compound & functional & energy relative to the initial configuration [eV] \\
\hline
Si: the Si(001) surface with 1 N and 1 H added, and 3 Si removed, structure 89cdd2 & PBEsol & -0.68 \\